Computed values

Within PET-OMAD-S (machine-learned potential), RbCdYBr6 in P312, no. 149 is found to have a lowest zone-center optical phonon frequency (negative if imaginary) of 25.74 1/cm. RbBrF2 in R-3m, no. 166 (-1.5% biaxial strain in the (0001) plane) was studied in SevenNet-l3i5 (machine-learned potential) (remark: doubtful: it relaxed to a cell whose proportions differ from the given one's by over 8%), where its mean atomic volume equals 27.4 Å³/atom.